compound	case	theory	reverse activation barrier from the separately adsorbed products [eV]
the reaction NH3* + F* → NH2* + HF* on Mo(321) precovered with 10.8 F per nm²	1.11 nm² cell	RPBE//rev-vdW-DF2	0.59